DFT results

Compound & Symmetry & System & Functional & Remark & Result \\
\hline
the gas-phase dissociative ionization e⁻ + SiH2(iPr) → SiH(iPr)⁺ + H + 2 e⁻ & - & - & B2GP-PLYP-D3(BJ)//ωB97X-D3(BJ) & not checked against measurements & thermodynamic threshold (T = 0 K) 10.69 eV \\
rutile-type TiO$_2$ with 1 Zn and 2 Sb substituted on the Ti sublattice per 8-formula-unit cell & - & lowest-energy ordering found, stress-free Imm2 structure, ideal rutile setting with a ≤ b & DFT-LDA & the same calculation in r2SCAN+rVV10 missed its lab check; the cell is polar, so this may be a frozen ferroelectric's response; undoped rutile TiO2 comes out much too soft & soft-mode frequency (E ∥ a) 55 cm-1; soft-mode frequency (E ∥ b) 55 cm-1; soft-mode frequency along the c axis 238 cm-1; Δε$_{soft}$/ε$_{ion}$ along a 0.56; proportion of the ionic dielectric response along b arising from the soft phonon 0.56; soft-mode fraction of the ionic dielectric constant along c 0.17 \\
the gas-phase dissociation Si(NHSiMe3)⁺ → Si + NHSiMe3⁺ (rearranged) & - & - & ωB97M-V//ωB97X-D3(BJ) & not checked against measurements & dissociation energy at 0 K 4.31 eV \\
MgO (magnesium oxide) & Fm-3m & As$_\text{i}$, at the chemical-potential limit giving the lowest formation energy, Δμ(As) = 0 eV (elemental reference) & r2SCAN with HSE06 band edges & a lower state may be missing; an unsure finite-size correction; not checked against measurements & formation energy in the +4 charge state with the Fermi level at the valence band maximum 1.48 eV; formation energy in the +3 charge state with the Fermi level at the valence band maximum 1.42 eV; defect formation energy E^f for a mid-gap Fermi level 11.22 eV \\
pristine W(110) & - & reaction Ru(chd)(CO)3 → C9H7O3Ru* + H* (by C-H scission; Ru(chd)(CO)3 = tricarbonyl(1,3-cyclohexadiene)ruthenium), A = 1.13 nm² per cell & RPBE//r2SCAN+rVV10 & r2SCAN+rVV10 missed its lab check on barriers & activation barrier from the adsorbed state 1.95 eV; E$_{TS}$ relative to the separated reactants -0.44 eV \\
an antiparallel bilayer of ZrSe2 on GaSe in AbbA BaC stacking & - & sites lettered from the bottom, anions in capitals, strained to a common lattice & rev-vdW-DF2 & not checked against measurements & valence band edge referenced to the upper vacuum level -5.769 eV; E$_{CBM}$ w.r.t. the vacuum above the top surface -5.345 eV \\
amorphous SiO$_2$ with one OH group per six Si atoms (Si$_{36}$O$_{75}$H$_6$ model) & - & reaction Si-O + HF → Si-F + H-O of one molecule with one Si-O bond, transition state for one 1.61 Å Si–O bond chosen for a low TS energy, attacked Si bonded to 4 O, leaving O bonded to 2 Si with a bond angle of 130° & r2SCAN+rVV10 & the glass is a bond-switching model; the attacked bond doesn't fully break & QTAIM charge of the attacked Si center 3.26 e; Bader charge on the leaving O atom -1.57 e; QTAIM charge of the molecule's F atom -0.80 e; Bader effective charge of the H atom that undergoes transfer 0.69 e \\
pristine Cu(111) & - & reaction Hf(NMe2)4 → Hf(NMe2)3* + NMe2* (Hf(NMe2)4 = tetrakis(dimethylamido)hafnium) at a full inhibitor layer of iodoethane (bound by EtI → C2H5* + I*; 2.7 per nm²), less one molecule per cell,, A = 1.48 nm² per cell & optB88-vdW//r2SCAN+rVV10 & not checked against measurements; the inhibitors move aside, over an unknown barrier & E$_{TS}$ relative to the separated reactants 0.16 eV; activation barrier from the adsorbed state 1.38 eV; reaction energy from the separated reactants to the adsorbed products 0.10 eV \\
the gas-phase reaction HfCp2(NMe2)2 → HfCp2H(NMe2) + MeN=CH2 & - & - & PBE0-D3(BJ) & not checked against measurements & enthalpy of reaction at 298 K 157.4 kJ mol⁻¹; ΔS(298 K, 1 bar) for the reaction 184 J/(mol K) \\
gaseous Me2S & - & name: dimethyl sulfide & ωB97M-V//ωB97X-D3(BJ) & - & ionization energy without geometry relaxation 8.67 eV; ionization energy (adiabatic) 8.57 eV \\
gaseous IrI2⁻ & - & triplet, anion of: iridium diiodide & B2GP-PLYP-D3(BJ)//ωB97X-D3(BJ) & the singlet is spin-contaminated, so the true gap is probably about twice this & S–T gap E$_{singlet}$ − E$_{triplet}$ (without ZPVE) 0.42 eV \\
gas-phase dissociation Mn(iPr-amd) → Mn + iPr-amd & - & iPr-amd: N,N'-diisopropylacetamidinato & ωB97M-V//ωB97X-D3(BJ) & not checked against measurements & D_0 2.55 eV \\
bare Ru(0001) surface & - & C atom (bonded to 3 H and Si; one of 3 alike) of intact adsorbed SiMe3F, adsorption density 0.99 nm⁻² & PBEsol ΔSCF on r2SCAN+rVV10 geometries & its lab check passed, but had no case like this; at best metastable, as a reacted form is lower & C 1s binding energy (referenced to the Fermi level, calibrated to one measured line) 283.98 eV \\
freestanding (001)-oriented brookite (Pbca) TiO$_2$ film 6 cation layers thick & - & indices referred to a 9.2 × 5.4 × 5.1 Å cell, 2 O adsorbed as peroxide per 50 Å² surface cell on each side & r2SCAN+rVV10 & not checked against measurements & mean QTAIM charge of the cations in cation plane 1 from the surface with the higher vacuum level 2.29 e; mean QTAIM charge of the cations in cation plane 2 from the surface with the higher vacuum level 2.35 e; mean QTAIM charge of the cations in cation plane 3 from the surface with the higher vacuum level 2.35 e; mean QTAIM charge of the cations in cation plane 4 from the surface with the higher vacuum level 2.35 e; mean QTAIM charge of the cations in cation plane 5 from the surface with the higher vacuum level 2.35 e; mean QTAIM charge of the cations in cation plane 6 from the surface with the higher vacuum level 2.29 e \\
SiO$_2$(101) (α-cristobalite, starting termination 4.9 F/nm², then O → 2 F at 1.8 sites/nm²) & - & surface area of 1.63 nm² per cell & RPBE//r2SCAN+rVV10 & - & shift of the vacuum level from the unmodified surface, relative to the potential deep in the slab 0.07 eV \\
the aqueous equilibrium [PtCl2(H2O)2] ⇌ [PtCl2(OH)(H2O)]⁻ + H⁺ & - & - & DLPNO-CCSD(T)/CBS//B3LYP-D4 plus ωB97M-V/SMD solvation with no outer waters and a literature proton hydration energy & the same calculation in ωB97M-V/SMD missed its lab check; the method's mean absolute error on like measurements is 4.4 log units & negative base-10 logarithm of the acid dissociation constant at 25 °C 5.5 \\
elementary step CNH$_2$* → NH$_2$* + C* on RuAl(100) with Al termination & - & - & rev-vdW-DF2 & this method missed its lab check & activation energy (E$_a$) relative to the adsorbed reactant state 0.65 eV \\
rutile-phase TiO$_2$ with 1 substitutional Si on the Ti sublattice per 8-formula-unit supercell & - & film orientation: (101), in-plane lattice: clamped to IrO$_2$, space group: P-1, axes: ideal rutile cell & GGA-PBEsol & the same calculation in r2SCAN+rVV10 missed its lab check; r2SCAN+rVV10 missed a lab check of how strain shifts anatase's soft mode; undoped rutile TiO2 comes out much too soft & soft-mode frequency (E ∥ a) 77 cm-1; soft-mode frequency (E ∥ b) 77 cm-1; soft-mode frequency along the c axis 111 cm-1; Δε$_{soft}$/ε$_{ion}$ along a 0.13; proportion of the ionic dielectric response along b arising from the soft phonon 0.11; soft-mode fraction of the ionic dielectric constant along c 0.49 \\
gaseous SiCpF3 & - & name: (cyclopentadienyl)trifluorosilane & ωB97M-V without VV10//ωB97X-D3(BJ) & not checked against measurements & average static electronic dipole polarizability 11.4 Å³ \\
the reaction Rh(CH2CHCCH2)* → Rh* + CH2CHCCH2* on Rh(211) & - & - & optB88-vdW//rev-vdW-DF2 & the same calculation in rev-vdW-DF2 missed its lab check & activation energy (E$_a$) relative to the adsorbed reactant state 0.44 eV \\
gas-phase reaction InEt → InH + C2H4 & - & - & CCSD(T)//PBE0-D3(BJ) & not checked against measurements & enthalpy of reaction at 298 K 99.9 kJ mol⁻¹ \\
dissociation of adsorbed SiH$_2$F$_2$ into SiH$_2$F* and F* on Si-terminated NbSi$_2$(10-12) & - & - & RPBE//rev-vdW-DF2 & not checked against measurements & ΔE$_r$ (each adsorbed species calculated separately) 0.07 eV \\
2-atom Ir cluster on bare hexagonal La2O3(0001) & - & putative ground state, reactive adsorption included & r2SCAN+rVV10 & this method missed its lab check; may include a change of the surface itself; it reacts with the surface, and a lower structure may well be missing & E$_b$ = [n E$_{adatom}$/slab − E$_{cluster}$/slab − (n − 1) E$_{slab}$]/n 1.07 eV; formation energy per metal atom (reference: bulk metal) 3.42 eV; E$_b$ = (E$_{slab}$ + n E$_{atom}$ − E$_{cluster}$/slab)/n 4.15 eV \\
H-passivated GaN(0001) (2×2) surface with N adatoms & - & reaction CH3(g) + H* → CH4(g) (abstraction by a radical) at a surface N adatom, A = 1.05 nm² per surface cell & transition-state theory on HSE06-D3(BJ)//r2SCAN+rVV10 & r2SCAN+rVV10 missed its lab check on barriers; a higher saddle may lie on the way; the barrier may be largely the molecule's release from another site & log10 r (r in s⁻¹ per free site), from the gas phase at 1 Torr and 700 °C 2.0; log10 r (r in s⁻¹ per free site), from the gas phase at 1 Torr and 900 °C 2.4; log10 r (r in s⁻¹ per free site), from the gas phase at 1 Torr and 1100 °C 2.7 \\